Q: What does Boltzmann equation in r2SCAN+U give for Cu3 O4 Sr1 in Pm-3n, #223?
A: The mean fractional phonon linewidth ⟨Γ/ω⟩ at T = 300 K from r²SCAN+U is 1.7 %.

Q: What does Boltzmann equation in r2SCAN+U give for Mg30 Mn1 Nb1 O32 in P4/mmm, #123?
A: The mean fractional phonon linewidth ⟨Γ/ω⟩ at T = 300 K from r²SCAN+U is 0.9 %.

Q: What does Boltzmann equation in r2SCAN+U give for Na1 O2 V1 in R-3m, #166 (temperature: 300)?
A: The mean fractional phonon linewidth ⟨Γ/ω⟩ at T = 300 K from r²SCAN+U is 2.0 % and the coherence fraction κ_C/κ_L at 300 K (r2SCAN+U, BTE) is 2.27 %.

Q: What does Boltzmann equation in r2SCAN+U give for Cu(ClO3)2 in P21?
A: The mean fractional phonon linewidth ⟨Γ/ω⟩ at T = 300 K from r²SCAN+U is 28.4 %.